1. low-density amorphous structure of InGaZnO4 at 5.53 grams per cubic centimetre, In atom (with a share of the trapped electrons; neighbours O at 2.06 and 2.14 Å; nearest metal Zn at 2.56 Å; 2.48 Å from the defect) at an O vacancy holding one H (charge -1; as H on metal; the missing O was bonded to 2 In and 1 Ga; nearest metals Ga at 2.0 Å, In at 2.6 Å, In at 2.9 Å, Ga at 2.9 Å and Zn at 3.3 Å): r²SCAN (remark: such values missed their lab check, which had only other elements; a learned potential made the glass; metals trap two of the electrons, and in HSE06 such forms are almost never as stable as charge +1) ¹¹⁵In nuclear quadrupole coupling constant (C_Q) -566 MHz, EFG tensor asymmetry 0.86